DFT results

1. tetragonal ordered CdSe0.2Te0.8 [I-4, no. 82]: WC hole mass (harmonic mean over directions) 0.131 m_e
2. tetragonal Nb4Cr [I4/m, no. 87]: PET-OMat-S (machine-learned potential) (remark: without LO-TO splitting) highest zone-center phonon 226 cm-1
3. monoclinic Al3SbSeS2 [Cm, no. 8]: r²SCAN+rVV10 formation energy -0.38 eV/atom
4. ZrAl3-type Pd3In, +1% biaxial strain in the (001) plane: vdW-DF2 (remark: doubtful: the average over energy may be far from the value at the Fermi level itself, and can even change the other way) density of states within about 0.2 eV of the Fermi level 0.342 states/eV per atom
5. orthorhombic silver zinc tin sulfide [Aem2, no. 39]: DFT-r2SCAN (remark: doubtful: it includes the strain energy of another functional's geometry) formation energy -0.49 eV/atom
6. trigonal GaAlPAs [P3m1, no. 156], +3% biaxial strain in the (0001) plane, other dimensions held: DFT-PBEsol (remark: doubtful) mean electronic relative permittivity 11.37, long-wavelength refractive index (mean over directions) 3.372
7. BaCuZn2 [Cmcm], +1.5% uniaxial strain along [100]: DFT-r2SCAN volume 22.8 Å³/atom
8. hexagonal EuGaSi [P63/mmc, no. 194]: DFT-PBEsol volume 20.9 Å³/atom
9. cubic ZrGa12 [Fm-3m, no. 225]: SevenNet-0 (machine-learned potential) formation energy 0.22 eV/atom
10. LaAu4Sn3 [P4/mmm]: PET-OMat-S (machine-learned potential) (remark: without LO-TO splitting) highest zone-center phonon 184 cm-1
11. monoclinic platinum ditelluride [P21/c, no. 14]: rev-vdW-DF2 bulk modulus 73 GPa
12. monoclinic AgCu2AsSe3S [Cm, no. 8]: DFT-HSE06 (remark: doubtful: it includes the strain energy of another functional's geometry) formation energy -0.22 eV/atom